Calculated properties

## MgAg3ZnGa (space group P21/m)
HISS results
calculated band gap: 0.00 eV

## trigonal MgHgZn2Te4 (space group P3m1, No. 156), neutral V_Te defect (next to 3 Hg and 1 Zn), 32-atom cell
DD-PBE0 results
calculated widest gap near the Fermi level: 0.774 eV
calculated gap between filled and empty levels: 0.774 eV

## tetragonal BaPdGeSi2 (space group I4mm, No. 107), (100) surface plane, 4.4 Å film
MACE-MPA-0 (machine-learned potential) results
surface energy: 0.67 J/m²

## triclinic TaNb6Ru7 (space group P-1, No. 2), Hf_Nb defect (8-fold site), 1 in 12
DFT-r2SCAN results
density of states within about 0.4 eV of the Fermi level: 0.429 states/eV per atom

## monoclinic Ca3Ta3WN7Cl (space group Cm, No. 8), middle pair
HISS results
density of states within about 0.4 eV of the Fermi level: 0.082 states/eV per atom

## tetragonal MgSc3Ru2 (space group P4/mmm, No. 123), (110) surface plane, 6.8 Å film
DFT-PBEsol results
surface energy: 1.72 J/m²

## trigonal PtB (platinum monoboride) (space group P-3m1, No. 164), (10-10) surface plane, 15.9 Å film
SevenNet-0 (machine-learned potential) results
surface energy: 1.31 J/m²

## monoclinic Y2InGaAl3N7 (space group Cm, No. 8)
DFT-PBEsol results
electron effective mass: 0.26 electron masses

## orthorhombic Ga2B3P5 (space group Imm2, No. 44), Sn_P defect (next to 1 B), 1 in 15
DFT-PBEsol results
substitution energy: 2.23 eV

## Cr3NAs (space group I4/mcm), (100) surface, 10.5 Å film
SevenNet-0 (machine-learned potential) results
surface energy: 1.51 J/m²

## Pt2Ag5, thin film exposing the (100) face, about 9 Å thick ({310} on the underlying cubic axes), with Li for the outermost Ag
DFT-PBEsol results
mean distance to the nearest neighbour: 2.706 Å
height between the outermost atoms: 7.845 Å
distance from a replaced site to the nearest atom of the rest of the film: 2.631 Å

## rhombohedral Cd4S3Te (space group R3m, No. 160)
HISS results
calculated widest gap near the Fermi level: 1.007 eV
calculated gap between filled and empty levels: 1.007 eV